[r2SCAN + one-dimensional multiphonon theory with HSE06 coupling] α-GaN, Ca_{Ga}-P_{N}, net spin 1 μB at charge +2 and 0 μB at charge +1, in a metastable form at charge +2 (remark: it has rearranged away from the named sites; one charge is never the lowest (negative U); one charge would lose its carrier to a band; such values missed their lab check badly, and real capture can be far faster): direct NMP hole capture cross section, 300 K, charge state +1 = 1.6e-24 cm²
[RPBE on r2SCAN geometries] OsAl [Pm-3m, #221], potassium impurity atoms dissolved, rich limits set by the pure elements or spontaneous vacancies, ignoring other compounds (remark: the same calculation in r2SCAN missed its lab check; this route is in doubt): equilibrium activation energy Q for diffusion via Os vacancies in the Os-rich limit, measured from its lowest-energy site = 3.53 eV, activation energy for Os-vacancy-mediated diffusion at equilibrium under Al-rich conditions, referenced to the most stable site = 2.80 eV
[r2SCAN molecular dynamics] WSe2, recoiling Se atom, 2H polytype, bonded to 3 W, 150-atom cell at 0 K, at r2SCAN+rVV10's lattice, kicked along [-1 0.04 0.96 0.42], 4° from pointing at a bonded neighbour, on a line that passes 0.2 Å from the W atom 2.5 Å ahead (remark: not checked against measurements): minimum recoil energy to leave any persistent lattice defect = 34.2 eV, threshold displacement energy for Frenkel pair formation (not necessarily involving the struck atom) = 34.2 eV
[PBEsol on r2SCAN+rVV10 geometries] free-standing (111) slab of monoclinic (P21/c) HfO2 with 6 cation layers, bare, doped with 2 N for O and 1 O vacancy per 49 Å² cell, dopants in the middle layers (remark: not checked against measurements): energy to dissolve nitrogen, consuming NH3 and producing H2O = 3.012 eV per N, abs. change in face-to-face E_vac offset (doped vs. undoped) = 0.02 eV
[RPBE//rev-vdW-DF2] decomposition of adsorbed CHCHCHCHCCH to adsorbed CHCHCHCH and adsorbed CHC on Hf/N-terminated HfN(100) (remark: not checked against measurements): reaction energy at infinite separation of the adsorbed species = 0.53 eV
[r2SCAN+rVV10] AlEt3 adsorbed on hydroxylated wurtzite ZnO(0001), with 5.6 bridging OH per nm², coverage 0.92 per nm², intact (remark: the slab has an unscreened polarization field; at best metastable, as a reacted form is lower in r2SCAN+rVV10; a bond of the surface opens): shortest bond from adsorbate Al to surface O = 1.82 Å, largest Al-C bond length change upon adsorption = 0.066 Å, largest C-H bond length change upon adsorption = 0.016 Å
[rev-vdW-DF2] solid C4H14B2Cl6N2Si2 (SMILES C[Si](C)(Cl)[NH+]1[B-](Cl)(Cl)[NH+]([Si](C)(C)Cl)[B-]1(Cl)Cl), molecular crystal, space group Pbca, 4 formula units per primitive cell (remark: this method missed its lab check on differences between like compounds; melting and decomposition are ignored; this functional's sublimation energies depend on the pseudopotentials): common logarithm of the equilibrium vapor pressure in Pa at 25 °C = -3.9, common logarithm of the equilibrium vapor pressure in Pa at 100 °C = 0.3, common logarithm of the equilibrium vapor pressure in Pa at 150 °C = 2.2, common logarithm of the equilibrium vapor pressure in Pa at 200 °C = 3.8, sublimation temperature at 1 Torr vapor pressure = 420 K
[HSE06 ΔSCF on r2SCAN+rVV10 geometries] hydroxylated monoclinic ZrO2(-111), with 4.5 bridging OH per nm², surface O atom (bonded to H and Zr; accepting an H bond from O; 0.3 Å above the adsorbate-free surface's top heavy atom) beside intact adsorbed H2O, coverage 0.75 per nm² (remark: its lab check passed, but had no case like this; a bond of the surface opens): O 1s core-level binding energy (CLBE, from the surface's pre-adsorption vacuum level, aligned to one measured peak) = 535.88 eV, XPS chemical shift of O 1s from the substrate component = 1.25 eV
[PBE0-D3(BJ)//ωB97X-D3(BJ)] metathesis reaction Ta(CH3)3Cl2(g) + SiH3N(CH3)2(g) → Ta(N(CH3)2)(CH3)3Cl(g) + SiH3Cl(g) (remark: not checked against measurements): enthalpy of activation at 298 K (singlet pathway, from separated reactants) = 67.7 kJ mol⁻¹
[rev-vdW-DF2 on r2SCAN+rVV10 geometries] amorphous HfAl2O5, reaction Hf-O + NH3 → Hf-NH2 + H-O of one molecule with one Hf-O bond, at one 2.12 Å bond picked as typical, with the attacked Hf bonded to 6 O, and the leaving O to 2 Al and 1 Hf at angles of 117° and 132° to the bond (remark: the same calculation in r2SCAN+rVV10 missed its lab check on reaction energies; a learned potential made the glass; other bonds change too; the search is unsure in glasses with a metal; the attacked bond doesn't fully break): overall reaction energy from the free gas molecule and guest-free glass to the product (negative if downhill) = 2.03 eV
[r2SCAN+rVV10] H-terminated Si(100)-(2×1) (one H per dimer atom), band of the bend of CH bonded to two C and Hf (mixed with the C-C stretch of CH bonded to two C and Hf; the 2nd highest in wavenumber of 6 such; 3 modes per cell) at the reacting site after the step Si-H* + Hf(MeCp)2Me(OMe) → Si-Hf(MeCp)2(OMe)* + CH4, 1.2 nm² cell (remark: the product may have lower forms): intensity-weighted harmonic frequency ΣI_iω_i/ΣI_i = 1249 cm^-1, harmonic frequency with H replaced by D = 1047 cm^-1
[r2SCAN molecular dynamics] GaSb [F-43m, #216], lattice Sb atom given an initial recoil energy, bonded to 4 Ga, 144-atom cell at 0 K, kicked along [0.17 -1 0.01], 48° from pointing at a bonded neighbour, on a line that passes 1.8 Å from the Ga atom 4.8 Å ahead, one trajectory after a recoil of 15.7 eV: recoil atom displacement after 7.46 fs = 0.37 Å, recoil atom displacement after 12.1 fs = 0.59 Å, recoil atom displacement after 16.91 fs = 0.82 Å, recoil atom displacement after 24.56 fs = 1.15 Å, recoil atom displacement after 35.72 fs = 1.59 Å, recoil atom displacement after 50.94 fs = 2.15 Å
[r²SCAN] wurtzite AlN [P63mc], interstitial O, net spin 1 μB at charge +1 and 0 μB at charge 0 (remark: the same atoms are lower as another defect): configuration-coordinate difference ΔQ between the q = +1 and q = 0 equilibrium geometries = 2.74 amu^½ Å, largest single-atom relaxation between charge states +1 and 0 = 0.40 Å
[rev-vdW-DF2] reaction Al(CH3CH(CH2)CH3)(EtCp)* → Al(EtCp)* + CH3CH(CH2)CH3* on Al-terminated NiAl(100): dTS(Al-C), breaking bond = 3.59 Å, ν‡ (magnitude of the imaginary frequency, fixed slab) = 47 cm^-1, transition-state net Bader charge of the adsorbate = -3.33 e, ΔE_ZPE‡ for the forward reaction = -0.03 eV
[transition-state theory on PBEsol] isolated Mn adatom on Pt(111) under 3% biaxial tensile strain (remark: not checked against measurements): adatom hop rate per path along the easy diffusion direction at 25 °C = 5e+09 s⁻¹, adatom hop rate per path along the easy diffusion direction at 100 °C = 1.8e+10 s⁻¹, adatom hop rate per path along the easy diffusion direction at 250 °C = 7.7e+10 s⁻¹
[B3LYP-D4/C-PCM with no outer waters] [HfCl3(H2O)4]+ in water, pentagonal bipyramidal, singlet: maximum harmonic frequency ω_max = 3821 cm^-1
[r2SCAN+rVV10] orthorhombic (Pca2_1) HfO2(001) ferroelectric capacitor with Mo(110) electrodes at zero bias, 8 cation planes thick, bcc Mo strained to fit the film, abrupt single-domain model, polarization counted from cubic fluorite, with 1/2 N added for each outermost cation at its top interface, polarized toward the top interface (remark: not checked against measurements): out-of-plane electric field in the film (negative when opposite to the polarization) = -0.3 MV/cm
[r²SCAN] amorphous InGaZnO4, Zn atom (with a share of the trapped electrons; neighbours O at 2.03, 2.04 and 2.07 Å; nearest metal In at 2.64 Å; 5.49 Å from the defect) at interstitial H (charge -1; as a hydroxyl; nearest metals Ga at 2.6 Å, Ga at 2.7 Å, In at 2.9 Å, Ga at 3.0 Å and Ga at 3.4 Å) (remark: a learned potential made the glass; metals trap two of the electrons, and in HSE06 such forms are almost never as stable as charge +1; includes a lasting rearrangement of the glass): additional s electron count in the atom's sphere compared with its defect-free value = 0.05
[rev-vdW-DF2] atomic Cl adsorbed on Si-terminated CoSi2(111) precovered with 4.0 (Cp) per nm², 1.49 nm² cell (remark: the surface itself rearranges; the layer rearranges into a lower form than its reference): total net Bader charge summed over the adsorbate atoms = -0.72 e, work function shift upon adsorption = 0.04 eV, highest adsorbate normal-mode frequency (harmonic approximation) = 262 cm^-1
[r2SCAN+rVV10] Ge(001)-(2×1)-Cl surface, reaction Ge2H6(g) + Cl* → GeH3* + GeH3Cl(g) (exchange with a surface group; the two bonds swap partners) at a surface Sn atom next to Ge, 2.56 nm² cell (remark: other bonds change too): product-state bond length of the newly formed Ge–Sn bond = 2.61 Å
[r²SCAN] argutite (GeO2), Co_{Ge} center, net spin 2 μB at charge -1 and 3 μB at charge -2, in a metastable form at charge -1 (remark: a lower electronic state was found; this method missed its lab check): charge-state transition level (2−/−) referenced to the VBM = 2.29 eV, charge-state transition level (2−/−) under the CBM = 0.22 eV
[DD-RSH-CAM] B-Ta2O5 [C2/c], Bi on Ta's site (remark: a further charge may be stable): highest stable charge q = 1 e
[r2SCAN on HSE06 geometries] quartz (SiO2) [P3_221, #154], Ga_{Si}-P_{Si}, charge +1, spin 1/2, about C1 symmetry, nucleus: Ga with 4 O at 1.75 to 1.92 Å, part of the defect, 1.92 Å from the atom with the most spin (remark: HSE06, which gave the structure, may spread the hole too far): Voronoi atomic spin population ρ = -0.009 electrons
[r²SCAN] Pb2ZrTiO6 [R3m], Rh on Ti's site (remark: the spin is unsure): number of singly occupied orbitals in the +2 charge state = 3, number of singly occupied orbitals in the +1 charge state = 2, number of singly occupied orbitals in the 0 charge state = 1, number of singly occupied orbitals in the -1 charge state = 0.0, number of singly occupied orbitals in the -3 charge state = 0.0, Rh site-projected magnetic moment inside the PAW augmentation sphere, defect charge +2 = 1.28 μ_B